α-cristobalite SiO2(101) with 4.9 single silanols per nm², C atom (in a molecule with no bond to the surface; bonded to 3 H and C) of intact adsorbed BuPO3H2, coverage 0.61 per nm² by PBEsol ΔSCF on r²SCAN+rVV10 geometries (remark: its lab check passed, but had no case like this) -> C 1s XPS binding energy referred to the vacuum level of the surface before adsorption and calibrated to a single measured peak 290.34 eV
gaseous hexafluoroethane (C2F6), C atom (bonded to 3 F and C; one of 2 alike), single molecule in vacuum by r²SCAN on r²SCAN+rVV10 geometries -> net Bader charge of the carbon atom in the ground state 1.96 e, Bader atomic charge q(C) in the core-hole final state, hole charge counted 0.96 e
Dy2O3 (Ia-3), Cu interstitial, using elemental reference phases for the atomic chemical potentials by r²SCAN with HSE06 band edges (remark: a lower state may be missing; the guest's 4f shell is frozen; not checked against measurements) -> formation energy ΔE_f with the Fermi level at the center of the bandgap 2.18 eV, favored charge state for the Fermi level at the gap center 1 e
Si4O5N2 in the amorphous state, one CH4 molecule, static structure, most stable location in one simulation box, center-to-nearest-atom distance in undisturbed glass: 3.24 Å, shortest contact: H···O 2.46 Å by r²SCAN+rVV10 (remark: a learned potential made the glass) -> largest harmonic wavenumber of the guest species with the host immobilized 3160 1/cm, 2nd highest harmonic normal-mode frequency of the gas species with the glass network fixed 3140 1/cm, 3rd highest harmonic normal-mode frequency of the gas species with the glass network fixed 3140 1/cm, harmonic vibrational frequency of the guest's 4th highest mode with the glass atoms frozen 3020 1/cm, harmonic vibrational frequency of the guest's 5th highest mode with the glass atoms frozen 1540 1/cm, harmonic vibrational frequency of the guest's 6th highest mode with the glass atoms frozen 1540 1/cm